rhombohedral boron carbide in R-3m by DFT-r2SCAN → Frohlich binding (hole) 16 meV, Frohlich binding (electron) 18 meV
chalcopyrite zinc germanium arsenide by DFT-r2SCAN → Frohlich binding (hole) 2 meV, Frohlich binding (electron) 1 meV
monoclinic Li2SnO3 in C2/c by DFT-r2SCAN → Frohlich binding (hole) 442 meV, Frohlich binding (electron) 158 meV
CaAl2O4 in P21/m by DFT-r2SCAN → Frohlich binding (hole) 323 meV, Frohlich binding (electron) 310 meV